Simulation summary

[r²SCAN] YIn4N5 (space group I4/m), +1.5% biaxial strain in the (001) plane: computed minimum direct band gap = 1.005 eV
[HSE] PI3, 2D sheet: computed minimum direct band gap = 2.729 eV
[rev-vdW-DF2] B6N5As (space group R32), at 1.5 GPa: computed minimum direct band gap = 1.718 eV
[PW91] cubic ordered Na0.75Li0.25Br (space group P-43m): computed minimum direct band gap = 4.294 eV